Si(OEt)4 adsorbed on TiN(111), with a full layer of O in the places of the next N (associative (non-dissociative) adsorption at 0.68 nm⁻²) was studied in vdW-DF2 (remark: an idealized termination; a bond of the surface opens), where its shortest adsorbate–surface O–Ti distance equals 2.19 Å.